formula, space group, theory, energy of mixing from ZrCr2 and VCr2 in the Fd-3m structure [meV/atom]
ZrVCr4, "F-43m, cubic", RPA@r2SCAN, 6.429